Computed values

Compound, Space group, System, experimental value, Functional, Remark, Result
Ca2RhPt3, R-3m, "Ir-for-Pt substitution (Ir(Pt)), site fraction 1/12", -, PBEsol, -, density of states within about 0.4 eV of the Fermi energy 0.488 states/eV per atom
SrNiSiN(100) surface, P4/nmm, 3.7 Å thick film, -, HSE06, doubtful, calculated lowest direct band-gap energy E_dir 0.536 eV
Pd2SnP, Pnma, "(100) surface, 13.8 Å film", -, HSE06, -, calculated electronic band gap 0.0 eV
ordered Mn2Ga0.5Al0.5(100) surface, Cmmm, 7.8 Å thick film, -, HISS, -, density of states within about 0.2 eV of the Fermi energy 0.291 states/eV per atom; maximum local spin moment 4.005 Bohr magnetons
NaCl-type cerium monoxide, -, -, -, r2SCAN, -, density of states within about 0.4 eV of the Fermi energy 1.707 states/eV per atom
Ru2NiCu5, P3m1, -, -, PET-OMat-S (machine-learned potential), without LO-TO splitting, maximum zone-center phonon frequency (no LO-TO splitting) 269 cm⁻¹
BaIrGa2, R-3m, -, -, PBEsol, -, c13 36.14 GPa; c33 96.81 GPa; c44 24.52 GPa; ν_VRH 0.320; polycrystalline longitudinal sound velocity 3.663 km s⁻¹; vt (polycrystal) 1.883 km s⁻¹
Y5AgCu2, I4/mcm, "neutral C interstitial (C(i)), 32-atom simulation cell, with respect to the elemental phases", -, r²SCAN+D3(BJ), -, formation enthalpy -0.3 eV
NbW3Se7Te, P3m1, "neutral missing W atom (v(W)) (site 2 of 3), 48-atom simulation cell, with respect to the elemental phases", -, r2SCAN, doubtful: it includes the strain energy of another functional's geometry, formation enthalpy 3.1 eV
MgSc2Ni(110) surface, P4/mmm, 4.5 Å thick film, -, HSE06, -, calculated electronic band gap 0.0 eV
In2GaAlTe4, I-42m, "Cd-for-In substitution (Cd(In)), site fraction 1/8", -, SevenNet-l3i5 (machine-learned potential), doubtful: the cell's symmetry or starting geometry may have kept it from a lower structure, substitution energy 0.4 eV
SnGe2(001) surface, I41/amd, "slab thickness 9.0 Å, H-passivated", -, PBEsol, -, conduction band minimum below the vacuum level 4.1 eV
gray elemental selenium, -, -, band gap 1.8 eV (298 K), r2SCAN, -, calculated largest energy gap near the Fermi level 1.153 eV; calculated HOMO-LUMO gap 1.153 eV
HfZrS2Se2, Pm, -, -, GLLB-SC, doubtful, average electron effective mass 0.65 m_e
SrSn2, P-3m1, "Pb-for-Sn substitution (Pb(Sn)), site fraction 1/18", -, LDA, -, substitution energy 0.3 eV
Ga2Se3S2, Cm, -, -, PBEsol, doubtful, average electron effective mass 0.23 m_e
BaTi2Nb2O6, Cmmm, "N-for-O substitution (N(O)) (6-fold site), site fraction 1/18", -, WC, doubtful: it includes the strain energy of another functional's geometry, substitution energy 3.1 eV
LaRh2NiGa4, R-3m, "neutral Ga vacancy (13-fold site), 32-atom cell", -, r2SCAN, -, density of states within about 0.4 eV of the Fermi energy 0.429 states/eV per atom
zinc-blende carborundum, -, "Mg-for-Si substitution (Mg(Si)), site fraction 1/27", -, PET-OMat-S (machine-learned potential), -, substitution energy 4.0 eV
Pt3Ni5(11-20) surface, R3m, 6.6 Å thick film, -, MACE-MPA-0 (machine-learned potential), -, surface formation energy 2.2 J/m²
ordered SnTe0.75S0.25, Cmc21, -, -, r²SCAN+rVV10, -, average distance between Te and its 3 nearest neighbours 2.983 Å
CsKMoOF5, Imm2, -, -, r2SCAN, -, maximum local spin moment 0.896 Bohr magnetons
Pt3Cu8, C2/m, "neutral antisite Cu on the Pt sublattice (Cu(Pt)) (next to 11 Cu and 1 Pt), Pt-rich environment, 33 atoms per supercell", -, PBEsol, -, formation enthalpy 0.5 eV
PtPd6Au2(100) surface, C2/m, 16.7 Å thick film, -, r2SCAN, -, work function φ 5.0 eV